{"formula": "AlInP2", "sg": "P-4m2", "case": "interstitial Co (Co_i)", "xc": "DFT-HSE06", "remark": "a lower state may be missing; this method missed its lab check", "highest stable charge [e]": 2, "lowest stable charge [e]": 0.00}
{"formula": "interstitial H in amorphous In-Sn oxide (In:Sn = 1:1)", "case": "mean over sites, Fermi level at the conduction band minimum, against ½H2", "xc": "HSE06 (relaxed in HSE06)", "remark": "a learned potential made the glass; not checked against measurements; some of its traps are shallow in r2SCAN, and may ionise in a larger cell", "formation energy (charge -1) [eV]": 0.53}
{"formula": "intermediate of the gas-phase ligand exchange MgCp2 + AlH3 → MgHCp + AlH2Cp", "case": "2S+1 = 1, both reactant-side and product-side bonds present", "xc": "PW6B95-D3(BJ)//ωB97X-D3(BJ)", "remark": "not checked against measurements", "enthalpy at 298 K relative to the separated reactants [kJ/mol]": -88.9}
{"formula": "SiH2SiH2 on the Ni-terminated (100) surface of δ-Ni2Si (axes b < a < c) bearing 2.9 PF3 species per nm²", "case": "periodic surface cell of 1.05 square nanometres", "xc": "r2SCAN+rVV10//rev-vdW-DF2", "remark": "the same calculation in rev-vdW-DF2 missed its lab check on clean surfaces; the layer rearranges into a higher form than its reference, and a lower one may exist", "formation energy (against SiH4(g) and H2(g)) [eV]": -2.44, "change in adsorption energy from the clean surface (positive if weaker) [eV]": 0.36}
{"formula": "(0001) surface of β-Si3N4 with OH and NH coverages of 6.0 and 6.0 nm⁻²", "case": "F atom (bonded to B; accepting an H bond from N; one of 2 alike) of intact adsorbed BF3, adsorbed at a surface density of 0.67 × 10¹⁴ per cm²", "xc": "r2SCAN on r2SCAN+rVV10 geometries", "remark": "the surface is metastable, as it has a lower form; a bond of the surface opens", "Bader charge of F (ground state) [e]": -0.86, "Bader charge of F (with the core hole, counting its charge) [e]": -0.03, "adsorbate's gain of Bader electrons with the core hole (which overstates the charge transfer)": 0.11}
{"formula": "polar orthorhombic (Pca21) HfO2 with Sc on 6.25% of the cation sites and compensating vacancies on 1.56% of the O sites", "case": "clamped to the polar phase's (111) plane at -2% biaxial strain, in its own lowest orientation, one quasi-random Hf30Sc2O63 cell", "xc": "r2SCAN+rVV10", "mean Bader charge of Sc [e]": 2.11, "mean Bader charge of Hf [e]": 2.72, "mean Bader charge of O [e]": -1.36}
{"formula": "monoclinic HfO2", "sg": "P21/c", "case": "defect pair of Sn incorporated on the Hf sublattice and N incorporated on the O sublattice (Sn_Hf–N_O), charge 0, spin 1/2, on the O site with 3 Hf at a mean 2.08 Å, about C1 symmetry, nucleus: O with 3 Hf at 2.04 to 2.15 Å, 2.75 Å from the atom with the most spin", "xc": "DFT-HSE06", "remark": "this charge is never the stable one", "net p spin on the atom (in its PAW sphere) [electrons]": 0.030}
{"formula": "I loss from SiBrI3* to give SiBrI2* and I* on the Si-terminated (210) facet of HfSi (axis convention b < c < a)", "xc": "rev-vdW-DF2", "remark": "it probably has a faster way to split; a reactant or product has no intact minimum", "Si-I distance in the transition state (breaking bond) [Å]": 3.30, "magnitude of the transition state's imaginary frequency (rigid slab) [cm-1]": 17, "net Bader charge on the adsorbate in the transition state [e]": -1.40}
{"formula": "GaP(001)-2×4 mixed-dimer surface, clean", "case": "reaction AsH2C(CH3)3(g) → AsHC(CH3)3* + H* (dissociative adsorption; AsHC(CH3)3 goes to the Ga atom and H to the P atom) at the two atoms of one dimer (bare Ga and bare P), computational cell spanning 2.36 nm^2", "xc": "transition-state theory on r2SCAN+rVV10", "remark": "this method missed its lab check on barriers", "log10 of the rate constant of crossing the barrier in s⁻¹ (from the adsorbed state, 400 °C)": 6.9, "log10 of the rate constant of crossing the barrier in s⁻¹ (from the adsorbed state, 550 °C)": 8.0, "log10 of the rate constant of crossing the barrier in s⁻¹ (from the adsorbed state, 700 °C)": 8.8}
{"formula": "As2Se3", "sg": "C2/m", "case": "Nb incorporated on the As sublattice (Nb_As), 4i site, CN = 6 (Se), mean d = 2.68 Å", "xc": "r2SCAN+rVV10", "remark": "this charge state isn't settled", "distance from the Nb atom to its nearest neighbour, Se (charge 0) [Å]": 2.43, "displacement of the Nb atom from the lattice site (charge 0) [Å]": 0.20}
{"formula": "solid Os(C9H12)(acac)2 (C9H12 has SMILES C1=CC2CC=CC(C1)C2)", "case": "molecular crystal, space group P-1, 2 formula units per primitive cell, hypothetical packing copied from the Ru analogue", "xc": "rev-vdW-DF2", "mean Os-O bond length [Å]": 2.089, "mean Os-C bond length [Å]": 2.173, "shortest intermolecular C-H contact [Å]": 2.64, "shortest intermolecular H-H contact [Å]": 2.13, "shortest intermolecular O-H contact [Å]": 2.52}
{"formula": "hcp Co", "sg": "P63/mmc", "case": "diffusion of the Ga_Co-Va_Co complex, path: the lowest for long-range travel", "xc": "DFT-PBEsol", "remark": "a rival form or path lies close; the same calculation in RPBE missed its lab check", "migration volume (positive if pressure raises the barrier) [Å³]": 1.4, "slope of the migration barrier with tensile biaxial strain in the (001) plane [meV/%]": -54, "slope of the migration barrier with tensile strain under uniaxial stress along [100] (minimum over orientations) [meV/%]": -45, "slope of the migration barrier with tensile strain under uniaxial stress along [100] (maximum over orientations) [meV/%]": 36}